First-principles data

Lu4O9Sr3 (No. 146), neutral lutetium-on-strontium antisite defect (Lu_Sr) (site 1 of 3), 32-atom cell, chemical potentials of the pure elements
functional: PBEsol+D3(BJ)
remark: doubtful: it includes the strain energy of another functional's geometry
E_form: 1.2 eV

NbS8V2W (No. 25), neutral sulfur vacancy (Vac_S) (next to 1 V and 2 W), 24-atom cell, chemical potentials of the pure elements
functional: vdW-DF-cx
remark: doubtful: it includes the strain energy of another functional's geometry
E_form: 3.8 eV

Mo5Nb (No. 12), neutral molybdenum-on-niobium antisite defect (Mo_Nb), Nb-rich limit, 36-atom supercell
functional: DFT (PBEsol)
remark: doubtful
E_form: 0.3 eV

ordered In0.75Al0.25Sb (No. 156), neutral antimony-on-indium antisite defect (Sb_In) (site 1 of 3), 32-atom cell, chemical potentials of the pure elements
functional: PET-OMat-S (machine-learned potential)
E_form: 1.1 eV

Ag5Mg6Sn (No. 12), neutral silver vacancy (V_Ag) (site 3 of 3), 24-atom cell, chemical potentials of the pure elements
functional: DFT (PBEsol)
E_form: 0.7 eV

Gd2O7Si2 (No. 12), neutral oxygen vacancy (V_O) (site 3 of 3), 33-atom cell, chemical potentials of the pure elements
functional: r2SCAN meta-GGA
remark: doubtful: it includes the strain energy of another functional's geometry
E_form: 6.4 eV

Si6Sn (No. 12), neutral silicon vacancy (V_Si) (site 2 of 6), Sn-rich limit, 42-atom supercell
functional: r2SCAN meta-GGA
remark: doubtful
E_form: 3.4 eV

AgNiSr3 (No. 2), neutral nickel vacancy (V_Ni), 30-atom cell, chemical potentials of the pure elements
functional: HSE06 hybrid DFT
remark: doubtful: it includes the strain energy of another functional's geometry
E_form: 0.2 eV

NbTi2Mo2S10 (Cm), neutral Ti vacancy (site 2 of 2), 30-atom cell, from the pure elements
functional: vdW-DF-cx
remark: doubtful: it includes the strain energy of another functional's geometry
E_form: 5.9 eV

ordered Mg1.5Zn0.5IrSi (No. 156), neutral magnesium-on-iridium antisite defect (Mg_Ir) (site 2 of 2), 32-atom cell, chemical potentials of the pure elements
functional: DFT (PBEsol)
E_form: 3.5 eV

SrPdSb (I41md), neutral Sr vacancy, 30-atom cell, from the pure elements
functional: PET-OMat-S (machine-learned potential)
E_form: 3.5 eV

P2Pd4Y (No. 136), neutral palladium-on-phosphorus antisite defect (Pd_P), 28-atom cell, chemical potentials of the pure elements
functional: SevenNet-l3i5 (machine-learned potential)
E_form: 1.1 eV

ISbZn (No. 63), neutral interstitial zinc (Zn_i), 30-atom cell, chemical potentials of the pure elements
functional: HSE06+D3(BJ)
remark: doubtful: it includes the strain energy of another functional's geometry
E_form: 1.5 eV

YCd2BiO6 (R3), neutral Cd vacancy (site 2 of 2), 30-atom cell, from the pure elements
functional: vdW-DF2
remark: doubtful: it includes the strain energy of another functional's geometry
E_form: 5.1 eV

Pb6SnSe7 (C2/m), neutral Pb-on-Se antisite (site 2 of 4), 42-atom cell, from the pure elements
functional: vdW-DF2
remark: doubtful: it includes the strain energy of another functional's geometry
E_form: 3.3 eV

ordered Cd0.5Zn0.5S (No. 25), neutral zinc vacancy (V_Zn) (site 1 of 2), 24-atom cell, chemical potentials of the pure elements
functional: DFT-LDA
remark: doubtful: it includes the strain energy of another functional's geometry
E_form: 4.2 eV